## GaCuC4P4 (P-43m)
DFT (PBEsol) results
mean electronic relative permittivity: 3.674
long-wavelength refractive index (mean over directions): 1.917
birefringence (extraordinary less ordinary index): 0.000

## BaRh2Sb2 (I4/mmm)
DFT (PBEsol) results
density of states within about 0.2 eV of the Fermi level: 0.732 states/eV per atom
shear modulus (Hill average): 27.67 GPa
Young's modulus (Hill average): 73.08 GPa
elastic constant C11: 111.7 GPa
elastic constant C12: 47.74 GPa
elastic constant C13: 58.87 GPa

## Sc2Ni2Pb (Immm)
DFT (r2SCAN) results
volume: 17.6 Å³ per atom

## V5Ta (Cmmm)
MS1 results
density of states within about 0.2 eV of the Fermi level: 1.653 states/eV per atom

## L21 SnNi2Ti
PBEsol+SOC results
calculated band gap: 0.00 eV
lab value: band gap = 0 eV (Heusler, a metal, no gap)

## AgCl3 (R-3m)
hybrid DFT (HSE06) results
calculated smallest direct gap: 2.228 eV

## Na2YBiO4 (P2/m), at 2.5 GPa
evGW0@PBEsol results
calculated band gap: 3.48 eV

## ordered Hg0.25Mg0.75Te0.5Se0.5 (Cmm2)
WC results
mean electron mass: 0.12 electron masses